At the r2SCAN level, Zn4B2S6O25 in P-3 shows a valence-band hole effective mass within the ab plane of 9.2 m₀ and a hole effective mass along the c axis of 36 m₀. At the r2SCAN level, MgHfRhZn in F-43m shows a bare intraband plasma frequency ħω_p of 5.01 eV, a ħω of the lowest plasmon of 13.66 eV, a solar absorptance αs (opaque) of 43 %, a visible light transmission (VLT) through a 10 nm film of 39 % and an average interband contribution to Im(ε) in the 800–2500 nm range of 31. At the r2SCAN level, BaPt2GaSn in P4/nmm shows a D(EF) with spin-orbit interaction of 0.64 per eV per atom. According to r2SCAN, NbPd2Al3 in P4/mmm has an EFG tensor eigenvalue Vzz for Nb of 5.84 ×10²¹ V/m², a Nb-site field-gradient asymmetry parameter of 0.00, a Nb quadrupolar coupling magnitude of 45.2 MHz, a highest ν_NQR(Nb) of 7.53 MHz, an EFG tensor eigenvalue Vzz for Pd of 3.37 ×10²¹ V/m² and a Pd-site field-gradient asymmetry parameter of 0.00. At the r2SCAN+U level, Cs2KUBr6 in Fm-3m shows a number of electrons in occupied 5p states per Cs atom of 6.0, a mean energy of the filled cesium 5p states measured from the valence band edge of -9.50 eV, a number of electrons in occupied 3p states per K atom of 6.0, a mean energy of the filled potassium 3p states measured from the valence band edge of -14.01 eV, a number of electrons in occupied 6d states per U atom of 1.8 and a number of electrons in occupied 5f states per U atom of 3.2. At the r2SCAN level, HfV4Mo5 in P4/mmm shows a ρλ along the worst axis of 12.6 ×10⁻¹⁶ Ω m². According to r2SCAN, Y3Ni13B2 in P6/mmm has an average QTAIM atomic volume of Y of 13.9 Å³, an average QTAIM atomic volume of Ni of 12.9 Å³ and an average QTAIM atomic volume of B of 7.8 Å³. At the r2SCAN+rVV10 level, As2SeS2 in R-3m shows an energy above the ground-state hull of 119 meV atom⁻¹, an atomisation energy per atom of 3.05 eV atom⁻¹ and a ρ_calc of 4.57 g/cc.